Computed values

crystal, symmetry, theory, result
Rh₃LaSb₂, No. 12, r2SCAN, electron occupation of the 5d subshell per lanthanum atom 2.2; occupied La 5d band centre relative to EF -2.69 eV; electron occupation of the 4f subshell per lanthanum atom 0.2; occupied La 4f band centre relative to EF -1.82 eV; electron occupation of the 4d subshell per rhodium atom 8.4; occupied Rh 4d band centre relative to EF -2.45 eV
Sr2Ni2Zn, C2/c, r2SCAN, electron occupation of the 3d subshell per nickel atom 9.1; occupied Ni 3d band centre relative to EF -1.38 eV; electron occupation of the 3d subshell per zinc atom 10; occupied Zn 3d band centre relative to EF -7.21 eV
BiK₂RbBr₆, No. 146, r²SCAN+rVV10, electron occupation of the 4p subshell per rubidium atom 6.0; mean energy of the filled rubidium 4p states measured from the valence band edge -9.11 eV; electron occupation of the 3p subshell per potassium atom 6.0; mean energy of the filled potassium 3p states measured from the valence band edge -11.84 eV; electron occupation of the 6s subshell per bismuth atom 2.0; mean energy of the filled bismuth 6s states measured from the valence band edge -9.02 eV
VKRbSeS₂, No. 12, r²SCAN+rVV10, electron occupation of the 4p subshell per rubidium atom 6.0; mean energy of the filled rubidium 4p states measured from the valence band edge -11.12 eV; electron occupation of the 3p subshell per potassium atom 6.0; mean energy of the filled potassium 3p states measured from the valence band edge -13.93 eV; electron occupation of the 3d subshell per vanadium atom 3.8; mean energy of the filled vanadium 3d states measured from the valence band edge -2.58 eV
BaCsAs₃, No. 12, r²SCAN+rVV10, electron occupation of the 5p subshell per cesium atom 5.9; mean energy of the filled cesium 5p states measured from the valence band edge -9.69 eV; electron occupation of the 5p subshell per barium atom 6.0; mean energy of the filled barium 5p states measured from the valence band edge -13.63 eV; electron occupation of the 4s subshell per arsenic atom 1.7; mean energy of the filled arsenic 4s states measured from the valence band edge -10.59 eV
V₂ThSi₂C, No. 123, r2SCAN, electron occupation of the 6d subshell per thorium atom 2.8; electron occupation of the 5f subshell per thorium atom 0.6; occupied Th 5f band centre relative to EF -1.85 eV; electron occupation of the 3d subshell per vanadium atom 3.9; occupied V 3d band centre relative to EF -2.34 eV; electron occupation of the 3p subshell per silicon atom 2.8
La5NiRe3O16, P-1, r²SCAN+U, electron occupation of the 5d subshell per lanthanum atom 1.1; mean energy of the filled lanthanum 5d states measured from the valence band edge -5.04 eV; electron occupation of the 4f subshell per lanthanum atom 0.2; mean energy of the filled lanthanum 4f states measured from the valence band edge -3.96 eV; electron occupation of the 3d subshell per nickel atom 8.2; mean energy of the filled nickel 3d states measured from the valence band edge -4.58 eV
PaCeBa₂P₄, No. 10, r²SCAN+rVV10, electron occupation of the 5f subshell per protactinium atom 1.5; occupied Pa 5f band centre relative to EF -1.57 eV; electron occupation of the 3p subshell per phosphorus atom 4.1; occupied P 3p band centre relative to EF -2.09 eV
C₁₅H₁₃NO₇S, No. 2, r²SCAN+rVV10, electron occupation of the 2p subshell per carbon atom 2.7; mean energy of the filled carbon 2p states measured from the valence band edge -4.61 eV; electron occupation of the 1s subshell per hydrogen atom 0.7; mean energy of the filled hydrogen 1s states measured from the valence band edge -5.10 eV; electron occupation of the 2p subshell per oxygen atom 4.5; mean energy of the filled oxygen 2p states measured from the valence band edge -3.77 eV
PuHgRbSe₃, No. 63, r²SCAN+rVV10, electron occupation of the 4p subshell per rubidium atom 6.0; mean energy of the filled rubidium 4p states measured from the valence band edge -11.52 eV; electron occupation of the 5d subshell per mercury atom 9.9; mean energy of the filled mercury 5d states measured from the valence band edge -7.66 eV; electron occupation of the 6d subshell per plutonium atom 2.1; electron occupation of the 5f subshell per plutonium atom 5.4
Ca2Au3, P4/mbm, r2SCAN, electron occupation of the 5d subshell per gold atom 9.8; occupied Au 5d band centre relative to EF -4.65 eV
GaY₄SbTe₂, No. 10, r²SCAN+rVV10, electron occupation of the 5p subshell per tellurium atom 4.6; occupied Te 5p band centre relative to EF -3.78 eV
LaCu2Sb2O4Se2, I4/mmm, r²SCAN+rVV10, electron occupation of the 4p subshell per selenium atom 4.8; occupied Se 4p band centre relative to EF -3.26 eV
PbNiSe₂O₆, No. 36, r²SCAN+U, electron occupation of the 6s subshell per lead atom 1.9; mean energy of the filled lead 6s states measured from the valence band edge -5.44 eV; electron occupation of the 6p subshell per lead atom 0.9; mean energy of the filled lead 6p states measured from the valence band edge -3.07 eV; electron occupation of the 3d subshell per nickel atom 8.2; mean energy of the filled nickel 3d states measured from the valence band edge -2.47 eV
triiron silicide, No. 194, r2SCAN, electron occupation of the 3d subshell per iron atom 6.8; occupied Fe 3d band centre relative to EF -2.76 eV; electron occupation of the 3p subshell per silicon atom 3.3; occupied Si 3p band centre relative to EF -4.71 eV
C₁₁H₁₁N₃S₂, No. 2, r²SCAN+rVV10, electron occupation of the 3p subshell per sulfur atom 4.1; mean energy of the filled sulfur 3p states measured from the valence band edge -2.56 eV
ZnIn3Ga3Ge2, P-62m, r2SCAN, electron occupation of the 4s subshell per gallium atom 1.4; occupied Ga 4s band centre relative to EF -5.33 eV; electron occupation of the 4p subshell per gallium atom 2.0; occupied Ga 4p band centre relative to EF -4.16 eV; electron occupation of the 4s subshell per germanium atom 1.5; occupied Ge 4s band centre relative to EF -7.96 eV
CaCu2F9, P321, r2SCAN, electron occupation of the 3d subshell per copper atom 8.6; mean energy of the filled copper 3d states measured from the valence band edge -3.58 eV; electron occupation of the 2p subshell per fluorine atom 5.6; mean energy of the filled fluorine 2p states measured from the valence band edge -1.90 eV
Rb2CaCu3F12, C2/m, r2SCAN, electron occupation of the 4p subshell per rubidium atom 6.0; occupied Rb 4p band centre relative to EF -9.11 eV; electron occupation of the 3d subshell per copper atom 8.8; occupied Cu 3d band centre relative to EF -3.90 eV; electron occupation of the 2p subshell per fluorine atom 5.7; occupied F 2p band centre relative to EF -3.73 eV
V5Mn, Imma, r2SCAN, electron occupation of the 3d subshell per vanadium atom 4.0; occupied V 3d band centre relative to EF -1.46 eV; electron occupation of the 3d subshell per manganese atom 5.9; occupied Mn 3d band centre relative to EF -2.08 eV
WLaSr₂O₆, No. 2, r²SCAN+U, electron occupation of the 5d subshell per lanthanum atom 1.3; mean energy of the filled lanthanum 5d states measured from the valence band edge -4.63 eV; electron occupation of the 4f subshell per lanthanum atom 0.3; mean energy of the filled lanthanum 4f states measured from the valence band edge -3.58 eV; electron occupation of the 5d subshell per tungsten atom 3.2; mean energy of the filled tungsten 5d states measured from the valence band edge -5.30 eV
Cd₃(C₄O₄)₂(OH)₂, No. 12, r²SCAN+rVV10, electron occupation of the 4d subshell per cadmium atom 9.9; mean energy of the filled cadmium 4d states measured from the valence band edge -7.26 eV; electron occupation of the 1s subshell per hydrogen atom 0.3; mean energy of the filled hydrogen 1s states measured from the valence band edge -6.75 eV; electron occupation of the 2p subshell per carbon atom 2.2; mean energy of the filled carbon 2p states measured from the valence band edge -6.24 eV
Tl₂CoTh₆, No. 189, r2SCAN, electron occupation of the 6s subshell per thallium atom 1.3; occupied Tl 6s band centre relative to EF -6.93 eV; electron occupation of the 6p subshell per thallium atom 1.9; occupied Tl 6p band centre relative to EF -1.78 eV
MnCr₂V₈, No. 12, r2SCAN, electron occupation of the 3d subshell per vanadium atom 4.0; occupied V 3d band centre relative to EF -1.59 eV; electron occupation of the 3d subshell per chromium atom 5.3; occupied Cr 3d band centre relative to EF -1.61 eV; electron occupation of the 3d subshell per manganese atom 5.9; occupied Mn 3d band centre relative to EF -1.89 eV
Al₂ZnPt₄La, No. 166, r2SCAN, electron occupation of the 5d subshell per lanthanum atom 2.0; occupied La 5d band centre relative to EF -2.27 eV; electron occupation of the 4f subshell per lanthanum atom 0.2; occupied La 4f band centre relative to EF -1.80 eV; electron occupation of the 5d subshell per platinum atom 9.1; occupied Pt 5d band centre relative to EF -3.59 eV
MoIn₂Ba₃O₉, No. 71, r2SCAN, electron occupation of the 5p subshell per barium atom 5.9; mean energy of the filled barium 5p states measured from the valence band edge -10.98 eV; electron occupation of the 5s subshell per indium atom 0.5; mean energy of the filled indium 5s states measured from the valence band edge -5.51 eV; electron occupation of the 5p subshell per indium atom 0.8; mean energy of the filled indium 5p states measured from the valence band edge -3.64 eV
Sc₄CTe₂S, No. 10, r2SCAN, electron occupation of the 3d subshell per scandium atom 1.9; occupied Sc 3d band centre relative to EF -2.88 eV; electron occupation of the 2p subshell per carbon atom 3.5; occupied C 2p band centre relative to EF -2.58 eV; electron occupation of the 5s subshell per tellurium atom 1.7; occupied Te 5s band centre relative to EF -12.02 eV
VNiTaS₄, No. 74, r2SCAN, electron occupation of the 3d subshell per nickel atom 8.8; occupied Ni 3d band centre relative to EF -1.78 eV; electron occupation of the 5d subshell per tantalum atom 3.7; electron occupation of the 3d subshell per vanadium atom 3.8; occupied V 3d band centre relative to EF -1.92 eV; electron occupation of the 3p subshell per sulfur atom 4.6
SiS2, I212121, r2SCAN, electron occupation of the 3p subshell per silicon atom 2.2; electron occupation of the 3p subshell per sulfur atom 4.6; mean energy of the filled sulfur 3p states measured from the valence band edge -2.58 eV
Bi₂WHf₆, No. 189, r2SCAN, electron occupation of the 6p subshell per bismuth atom 3.6; occupied Bi 6p band centre relative to EF -3.79 eV
IrPaLi₂O₆, No. 148, r2SCAN, electron occupation of the 2p subshell per oxygen atom 4.8; mean energy of the filled oxygen 2p states measured from the valence band edge -3.65 eV
Cs2PaUS6, Fm-3m, r²SCAN+rVV10, electron occupation of the 5p subshell per cesium atom 6.0; mean energy of the filled cesium 5p states measured from the valence band edge -7.25 eV; electron occupation of the 6d subshell per protactinium atom 2.8; electron occupation of the 5f subshell per protactinium atom 1.7; mean energy of the filled protactinium 5f states measured from the valence band edge -1.55 eV; electron occupation of the 6d subshell per uranium atom 2.7